DFT (r2SCAN) gives an O atom (bonded to 1 In, 1 Ga and 1 Zn; to 1 In, 2 Ga and 1 Zn without the defect; 3.63 Å from the defect) at interstitial H (charge +1; as a hydroxyl; nearest metals Zn at 2.5 Å, Ga at 2.5 Å, In at 2.6 Å, Zn at 2.6 Å and In at 2.9 Å) in InGaZnO4 in the amorphous state (remark: such values missed their lab check; a learned potential made the glass; includes a lasting rearrangement of the glass) a ¹⁷O NMR quadrupolar coupling parameter C_Q of -3.09 MHz and an electric-field-gradient (EFG) asymmetry η of 0.19.